Computed values

Formula & Space group & Case & Method & Remark & Isotropic ¹³C hyperfine coupling a [MHz] & Axial ¹³C hyperfine coupling b (A∥ = a + 2b) [MHz] \\
\hline
4H-SiC & P63mc & Pd on Si's site, 4H polytype, charge -1, spin 3/2, on the hexagonal site of Si, about C3v symmetry, nucleus: C with 3 Si at 1.84 Å and 1 Pd at 2.08 Å, 2.08 Å from the atom with the most spin, mean of 3 alike & r2SCAN on HSE06 geometries & in a test radical the isotropic part was over 25% off the all-electron value & 18.7 & 8.68 \\